{"compound": "Na/GaN(10-10) (single adatom, bare surface)", "method": "transition-state theory on r²SCAN+rVV10", "remark": "this method missed its lab check on barriers; the prefactor is assumed, and may be tenfold off", "jump rate per path in the next-easiest direction after the easiest at 25 °C [s⁻¹]": 0.0035, "jump rate per path in the next-easiest direction after the easiest at 100 °C [s⁻¹]": 5.1, "jump rate per path in the next-easiest direction after the easiest at 250 °C [s⁻¹]": 22000, "jump rate per path in the next-easiest direction after the easiest at 400 °C [s⁻¹]": 2.5e+06}
{"compound": "C_1 on Rh(110)", "method": "transition-state theory on r²SCAN+rVV10 with PBEsol's prefactor", "remark": "this method missed its lab check on barriers; the slab's magnetism may be an artefact", "jump rate per path in the next-easiest direction after the easiest at 25 °C [s⁻¹]": 0.014, "jump rate per path in the next-easiest direction after the easiest at 100 °C [s⁻¹]": 13, "jump rate per path in the next-easiest direction after the easiest at 250 °C [s⁻¹]": 33000, "jump rate per path in the next-easiest direction after the easiest at 400 °C [s⁻¹]": 2.6e+06}
{"compound": "single W atom adsorbed on Cu(110) at a biaxial strain of −3%", "method": "transition-state theory on r²SCAN+rVV10", "remark": "not checked against measurements; the adatom is metastable, as it's lower once it enters or rearranges the surface; the adatom is partly embedded, or the surface buckles under it", "jump rate per path in the next-easiest direction after the easiest at 25 °C [s⁻¹]": 2.4e-24, "jump rate per path in the next-easiest direction after the easiest at 100 °C [s⁻¹]": 5.1e-17, "jump rate per path in the next-easiest direction after the easiest at 250 °C [s⁻¹]": 1.1e-08, "jump rate per path in the next-easiest direction after the easiest at 400 °C [s⁻¹]": 0.00048}